Simulation summary

Crystal	Space group	System	Theory	Remark	Site preference energy (by which it's more stable than interstitial F, with any replaced atom going to the bulk) [eV]
rhodium (Rh)	Fm-3m	F occupying an off-center position inside the Rh vacancy, 108-site supercell	DFT (r2SCAN)	not checked against measurements	1.48